Simulation summary

Task: estimate the PBEsol result for SrAgAsO$_{4}$ in Cmcm.
Answer: transverse speed of sound in a polycrystal 2.153 km/s and elastic Debye temperature 293.3 K

Task: estimate the PBEsol result for Ca3SiF2 in Cmcm.
Answer: transverse speed of sound in a polycrystal 3.290 km/s and elastic Debye temperature 395.0 K

Q: What does SevenNet-0 (machine-learned potential) give for Ba$_{3}$As$_{2}$P$_{4}$N$_{8}$O$_{6}$ in P$\bar{1}$?
A: The transverse speed of sound in a polycrystal is 2.925 km/s and the elastic Debye temperature is 399.4 K.

Q: What does r2SCAN give for TiAl intermetallic in Pmma?
A: The transverse speed of sound in a polycrystal is 4.274 km/s and the elastic Debye temperature is 560.9 K.

Task: estimate the PET-OMAD-S (machine-learned potential) result for K$_{4}$Li$_{4}$TeSe$_{3}$ in Pm.
Answer: transverse speed of sound in a polycrystal 2.175 km/s and elastic Debye temperature 247.7 K

Q: What does PET-OMAD-S (machine-learned potential) give for CsKRb2Mg4Sb4 in I4mm?
A: The transverse speed of sound in a polycrystal is 1.836 km/s and the elastic Debye temperature is 188.6 K.

Q: What does revPBE0 give for Ba$_{6}$Se$_{3}$Te$_{2}$S in C2/m?
A: The transverse speed of sound in a polycrystal is 2.061 km/s and the elastic Debye temperature is 200.6 K.

Q: What does PET-OMAD-S (machine-learned potential) give for Rh$_{3}$MgIn$_{2}$ intermetallic in P$\bar{3}$m1?
A: The transverse speed of sound in a polycrystal is 2.730 km/s and the elastic Debye temperature is 362.2 K.

Task: estimate the optPBE-vdW result for sodium gold barium telluride (NaAuBaTe$_{2}$) in P2/c.
Answer: transverse speed of sound in a polycrystal 1.181 km/s and elastic Debye temperature 119.2 K

Task: estimate the MACE-MPA-0+D3(BJ) (machine-learned potential) result for CaSiGeO$_{5}$ in C2/c.
Answer: transverse speed of sound in a polycrystal 4.001 km/s and elastic Debye temperature 598.3 K

Task: estimate the HSE06 result for SrCaMgPBi in Cmc2$_{1}$.
Answer: transverse speed of sound in a polycrystal 2.387 km/s and elastic Debye temperature 255.3 K

Q: What does MACE-MPA-0 (machine-learned potential) give for CuInAl$_{2}$Ga$_{2}$O$_{8}$ in Imm2?
A: The transverse speed of sound in a polycrystal is 3.400 km/s and the elastic Debye temperature is 513.8 K.

Task: estimate the PET-OMat-S (machine-learned potential) result for Ir$_{6}$Cd$_{3}$AlGa$_{2}$ intermetallic in Cmmm.
Answer: transverse speed of sound in a polycrystal 2.328 km/s and elastic Debye temperature 310.4 K

Task: estimate the MACE-MPA-0 (machine-learned potential) result for Mg2Y2Cu2AsP3 in Cm.
Answer: transverse speed of sound in a polycrystal 2.900 km/s and elastic Debye temperature 355.6 K

Task: estimate the Hartree-Fock result for MgCdSi2SbAs3 in P1.
Answer: transverse speed of sound in a polycrystal 3.087 km/s and elastic Debye temperature 342.6 K

Task: estimate the PET-MAD-S 1.6 (machine-learned potential) result for K$_{3}$Bi$_{3}$Te$_{2}$SSe$_{3}$ in Cm.
Answer: transverse speed of sound in a polycrystal 1.783 km/s and elastic Debye temperature 185.2 K